First-principles data

Formula	Symmetry	System	experiment	Method	Remark	Surface energy γ [J/m2]
IrCo	P63/mmc	(10-10) surface, 6.9 Å film	-	DFT (PBE)	not the ground state	2.26
TaNbN2	P-6m2	(11-20) surface, 4.5 Å film	-	DFT (PBE)	-	2.45
4H-Cu	P63/mmc	(0001) surface, 4.1 Å film	Cu (fcc, Fm-3m): mean surface energy 1.7 J/m²	RPBE	doubtful: it includes the strain energy of another functional's geometry	1.06
Na2PdC2	P-3m1	(11-20) surface, 4.5 Å film	-	DFT (PBEsol)	-	0.42
TiSnSe4	Imma	(110) surface, 7.8 Å film	-	DFT (r2SCAN)	doubtful: it includes the strain energy of another functional's geometry	0.24
Sn₂Na	Fmmm, #69	(1 0 0) slab, 9.3-Å-thick slab	-	DFT (PBEsol)	-	0.32
cubic germanium monotelluride	-	(1 0 0) slab, 6.0-Å-thick slab	-	RPBE	doubtful: it includes the strain energy of another functional's geometry	-0.01
ordered Cd₀.₅Zn₀.₅S₀.₅Se₀.₅	P3m1, #156	(11-20) slab, 6.1-Å-thick slab	-	DFT (PBEsol)	-	0.40
CsRbGa2S4	C2	(100) surface, 7.1 Å film	-	PBE+D4	doubtful: it includes the strain energy of another functional's geometry	0.20
GaAlO3	R-3	(11-20) surface, 4.9 Å film	-	DFT (PBEsol)	-	1.74
B2 FeCo	-	(1 1 0) slab, 10.0-Å-thick slab	-	DFT (PBE)	-	2.29
Ni₂CoFe₅	Cmm2, #35	(0 1 0) slab, 9.6-Å-thick slab	-	vdW-DF-cx	doubtful: it includes the strain energy of another functional's geometry	2.98
In₂BaSiGe	I4mm, #107	(1 0 0) slab, 9.2-Å-thick slab	-	PET-OMat-S (machine-learned potential)	-	0.36
t-hafnium dioxide	-	(1 0 0) slab, 9.0-Å-thick slab	-	DFT (PBEsol)	doubtful: it includes the strain energy of another functional's geometry	1.63
body-centered cubic tungsten	-	(1 1 0) slab, 9.0-Å-thick slab	W (Im-3m): mean surface energy 2.8 J/m² (solid-vapor surface)	optB88-vdW	doubtful: it includes the strain energy of another functional's geometry	3.33
chalcopyrite ZnGeP2	I-42d	(110) surface, 3.9 Å film	-	PET-OMat-S+D3(BJ) (machine-learned potential)	-	0.87
gamma titanium aluminide	-	(1 1 0) slab, 14.0-Å-thick slab	-	DFT-LDA	doubtful: it includes the strain energy of another functional's geometry	1.92
mitrofanovite Pt₃Te₄	-	(10-11) slab, 3.5-Å-thick slab	-	PET-OMat-S (machine-learned potential)	-	0.44
tetrataenite (FeNi)	-	(1 1 0) slab, 7.0-Å-thick slab	-	DFT (PBEsol)	-	2.77
MoB-type tungsten monoboride	-	(1 1 0) slab, 5.5-Å-thick slab	-	PET-OMat-S (machine-learned potential)	-	2.57
Cu₃SbSe₄	I-42m, #121	(1 0 0) slab, 14.3-Å-thick slab	-	DFT (r2SCAN)	doubtful: it includes the strain energy of another functional's geometry	0.61
PdTeSe	P3m1, #156	(11-20) slab, 9.8-Å-thick slab	-	BLYP	doubtful: it includes the strain energy of another functional's geometry	0.36
KO3Br	R3m	(11-20) surface, 9.1 Å film	-	DFT (PBEsol)	doubtful: it includes the strain energy of another functional's geometry	0.21
orthorhombic CoMnSi	Pnma, #62	(1 0 0) slab, 8.6-Å-thick slab	-	CHGNet 0.3.0 (machine-learned potential)	-	1.28